Within PET-OMAD-S (machine-learned potential), AgPdSn (R-3m) is found to have a bulk modulus of 82 GPa.

MoV2C2 (R-3m) was studied in GGA-PBEsol, where its bulk modulus equals 257 GPa.

LaAu4Ag2 (I4/mmm) was studied in PET-MAD-S 1.6 (machine-learned potential), where its bulk modulus equals 94 GPa.

Within GGA-PBEsol, ZrRhPt (P63/mmc) is found to have a bulk modulus of 217 GPa.